compound & symmetry & theory & heat of formation [eV atom⁻¹] \\
\hline
TaMoB2 & Amm2 & r²SCAN & -0.71 \\